{"compound": "rhombohedral CaYS₂", "space_group": "R3̄m, rhombohedral", "method": "DFT-r2SCAN", "energy of formation [eV per atom]": -2.4}
{"compound": "cubic scandium nitride", "method": "PET-OMAD-S (machine-learned potential)", "energy of formation [eV per atom]": -2.1, "experiment": "formation enthalpy -67.5 kcal/mol"}
{"compound": "monoclinic CoPtCu₁₀", "space_group": "C2/m, monoclinic", "method": "DFT (LDA)", "remark": "doubtful: it includes the strain energy of another functional's geometry", "energy of formation [eV per atom]": 0.1}
{"compound": "Li3YAs2", "space_group": "P-3m1", "method": "DFT-PBEsol", "energy of formation [eV per atom]": -1.0}
{"compound": "CB4Cl6O", "space_group": "R3m", "method": "r2SCAN+D3(BJ)-ATM", "energy of formation [eV per atom]": -0.8}
{"compound": "orthorhombic SrCd₂O₃", "space_group": "Immm, orthorhombic", "method": "DFT-PBEsol", "energy of formation [eV per atom]": -1.6}
{"compound": "rhombohedral LiMgN₃O₆", "space_group": "R3m, rhombohedral", "method": "DFT-PBEsol", "energy of formation [eV per atom]": -1.0}
{"compound": "tetragonal Ta₃NbCr₈", "space_group": "P4̄m2, tetragonal", "method": "MS-PBEl", "energy of formation [eV per atom]": 0.0}
{"compound": "monoclinic AgPt₅", "space_group": "C2/m, monoclinic", "method": "DFT (LDA)", "remark": "doubtful: it includes the strain energy of another functional's geometry", "energy of formation [eV per atom]": 0.0}
{"compound": "orthorhombic Sn₅Se₄Te", "space_group": "Immm, orthorhombic", "method": "DFT-r2SCAN", "energy of formation [eV per atom]": -0.4}
{"compound": "tetragonal In₃GaAl₂P₆", "space_group": "P4̄m2, tetragonal", "method": "TM", "remark": "doubtful: it includes the strain energy of another functional's geometry", "energy of formation [eV per atom]": -0.3}
{"compound": "cubic Ra₂ZrSnO₆", "space_group": "Fm3̄m, cubic", "method": "MS0", "energy of formation [eV per atom]": -2.9}